gas-phase DEA channel SnH2(NH2) + e⁻ → SnH2⁻ + NH2 by r²SCAN-D4//ωB97X-D3(BJ) (remark: not checked against measurements) => 0 K thermochemical limit for the reaction 0.80 eV
dissociative electron ionisation of an isolated SnF4(CO) molecule into SnF4⁺, neutral CO and 2 outgoing electrons by B2GP-PLYP-D3(BJ)//ωB97X-D3(BJ) (remark: not checked against measurements) => 0 K thermochemical limit for the reaction 14.50 eV
the gas-phase dissociative electron attachment e⁻ + HfF3(NH3) → HfF3⁻ + NH3 by ωB97M-V//ωB97X-D3(BJ) (remark: not checked against measurements) => 0 K thermochemical limit for the reaction -0.34 eV
gas-phase dissociative ionization e⁻ + GaMe3(NMe3) → GaMe3⁺ + NMe3 + 2 e⁻ by ωB97M-V//ωB97X-D3(BJ) (remark: not checked against measurements) => 0 K thermochemical limit for the reaction 9.45 eV
electron-impact dissociative attachment of SiF3(NH3) gas forming SiF2(NH3) and F⁻ by r²SCAN-D4//ωB97X-D3(BJ) (remark: not checked against measurements) => 0 K thermochemical limit for the reaction 1.27 eV
gas-phase reaction e + AlH2Cl → AlH2 + Cl⁺ + 2e by PBE0-D3(BJ)//ωB97X-D3(BJ) (remark: not checked against measurements) => 0 K thermochemical limit for the reaction 17.98 eV
Ir(O)H2⁺ + O + 2e⁻ channel in electron ionization of gaseous IrO2H2 by r²SCAN-D4//ωB97X-D3(BJ) (remark: not checked against measurements) => 0 K thermochemical limit for the reaction 14.24 eV
the gas-phase dissociative ionization e⁻ + TaHCl4 → TaCl4⁺ + H + 2 e⁻ by PBE0-D3(BJ)//ωB97X-D3(BJ) (remark: not checked against measurements) => 0 K thermochemical limit for the reaction 9.52 eV
gas-phase ion-pair dissociation e⁻ + ZrI2 → ZrI⁺ + I⁻ + e⁻ by B2GP-PLYP-D3(BJ)//ωB97X-D3(BJ) (remark: not checked against measurements) => 0 K thermochemical limit for the reaction 7.48 eV
gas-phase dissociative ionization e⁻ + InMe2(SMe) → InMe(SMe)⁺ + CH3 + 2 e⁻ by ωB97M-V//ωB97X-D3(BJ) (remark: not checked against measurements) => 0 K thermochemical limit for the reaction 9.02 eV
gas-phase dissociative ionization e⁻ + Mo(NtBu)Cl → MoCl⁺ + NtBu + 2 e⁻ by PBE0-D3(BJ)//ωB97X-D3(BJ) (remark: not checked against measurements) => 0 K thermochemical limit for the reaction 12.62 eV
the gas-phase dissociative electron attachment e⁻ + BCl3(py) → BCl2(py) + Cl⁻, py: pyridine by B2GP-PLYP-D3(BJ)//ωB97X-D3(BJ) (remark: not checked against measurements) => 0 K thermochemical limit for the reaction 0.28 eV
the gas-phase dissociative ionization e⁻ + GeCl2I → GeCl2⁺ + I + 2 e⁻ by B2GP-PLYP-D3(BJ)//ωB97X-D3(BJ) (remark: not checked against measurements) => 0 K thermochemical limit for the reaction 10.92 eV
gas-phase ion-pair dissociation e⁻ + TaO(OH)3 → Ta(OH)3⁺ + O⁻ + e⁻ by PBE0-D3(BJ)//ωB97X-D3(BJ) (remark: not checked against measurements) => 0 K thermochemical limit for the reaction 12.82 eV
dissociative electron ionisation of isolated Zr(CF3)Cl3 (products: ZrCl3, CF3⁺, 2 e⁻) by PBE0-D3(BJ)//ωB97X-D3(BJ) (remark: not checked against measurements) => 0 K thermochemical limit for the reaction 11.74 eV
gas-phase DEA reaction MnH(CO)3 + e⁻ → Mn(CO)3⁻ + H by r²SCAN-D4//ωB97X-D3(BJ) (remark: not checked against measurements; a ground state's spin is unsure) => 0 K thermochemical limit for the reaction 0.79 eV
gas-phase ion-pair dissociation e⁻ + GaHF2 → GaHF⁺ + F⁻ + e⁻ by r²SCAN-D4//ωB97X-D3(BJ) (remark: not checked against measurements) => 0 K thermochemical limit for the reaction 10.16 eV
the gas-phase dissociative electron attachment e⁻ + SiHBr2 → SiBr2 + H⁻ by CCSD(T)//ωB97X-D3(BJ) (remark: not checked against measurements) => 0 K thermochemical limit for the reaction 1.29 eV
the gas-phase dissociative electron attachment e⁻ + CuBr → Cu + Br⁻ by B2GP-PLYP-D3(BJ)//ωB97X-D3(BJ) (remark: not checked against measurements) => 0 K thermochemical limit for the reaction -0.02 eV
the gas-phase ion-pair formation e⁻ + Mo(C6H6)(CO)2 → Mo(CO)2⁻ + C6H6⁺ + e⁻ by r²SCAN-D4//ωB97X-D3(BJ) (remark: not checked against measurements) => 0 K thermochemical limit for the reaction 10.46 eV
gas-phase dissociative ionization e⁻ + Ge(CH2SiMe3)Cl3 → Ge(CH2SiMe3)Cl2⁺ + Cl + 2 e⁻ by B2GP-PLYP-D3(BJ)//ωB97X-D3(BJ) (remark: not checked against measurements) => 0 K thermochemical limit for the reaction 11.10 eV
ion-pair dissociation of gaseous Mn(OAc) into Mn⁺ and OAc⁻ by electron impact by ωB97M-V//ωB97X-D3(BJ) (remark: not checked against measurements) => 0 K thermochemical limit for the reaction 7.90 eV
gas-phase dissociative electron attachment e⁻ + HfMeF → HfMe + F⁻ by B2GP-PLYP-D3(BJ)//ωB97X-D3(BJ) (remark: not checked against measurements; the spin-orbit correction may lower a closed shell slightly too much) => 0 K thermochemical limit for the reaction 3.49 eV
dissociative electron ionisation of an isolated GeCl(OH) molecule into GeCl⁺, neutral OH and 2 outgoing electrons by PBE0-D3(BJ)//ωB97X-D3(BJ) (remark: not checked against measurements) => 0 K thermochemical limit for the reaction 11.75 eV
the gas-phase dissociative electron attachment e⁻ + ZnMe2(PH3) → ZnMe(PH3) + CH3⁻ by PBE0-D3(BJ)//ωB97X-D3(BJ) (remark: not checked against measurements) => 0 K thermochemical limit for the reaction 3.08 eV
the gas-phase dissociative ionization e⁻ + HfOCl → HfO⁺ + Cl + 2 e⁻ by ωB97M-V//ωB97X-D3(BJ) (remark: not checked against measurements) => 0 K thermochemical limit for the reaction 12.16 eV
gas-phase ion-pair formation e⁻ + WOF4(NHMe2) → WOF3(NHMe2)⁺ + F⁻ + e⁻ by r²SCAN-D4//ωB97X-D3(BJ) (remark: not checked against measurements) => 0 K thermochemical limit for the reaction 8.87 eV
dissociative ionization of gaseous RhBr by electron impact to give Rh + Br⁺ + 2 e⁻ by PBE0-D3(BJ)//ωB97X-D3(BJ) (remark: not checked against measurements; includes a large, rough spin-orbit shift; a ground state's spin is unsure; an atom's spin-orbit lowering may be too small) => 0 K thermochemical limit for the reaction 14.84 eV
the gas-phase dissociative ionization e⁻ + Hf(NMe2)(OH)2 → Hf(NMe2)(OH)⁺ + OH + 2 e⁻ by CCSD(T)//ωB97X-D3(BJ) (remark: not checked against measurements) => 0 K thermochemical limit for the reaction 11.62 eV
gas-phase dissociative ionization e⁻ + Zr(SiH3)(OMe)3 → Zr(SiH3)(OMe)2 + OCH3⁺ (rearranged) + 2 e⁻ by r²SCAN-D4//ωB97X-D3(BJ) (remark: not checked against measurements) => 0 K thermochemical limit for the reaction 12.37 eV
gas-phase dissociative ionization e⁻ + Ta(NtBu)(NEtMe)2 → Ta(NtBu)(NEtMe)⁺ (rearranged) + NEtMe + 2 e⁻ by PBE0-D3(BJ)//ωB97X-D3(BJ) (remark: not checked against measurements) => 0 K thermochemical limit for the reaction 9.54 eV
gas-phase ion-pair dissociation e⁻ + SnCl2(OH)2 → SnCl(OH)2⁺ + Cl⁻ + e⁻ by B2GP-PLYP-D3(BJ)//ωB97X-D3(BJ) (remark: not checked against measurements) => 0 K thermochemical limit for the reaction 8.37 eV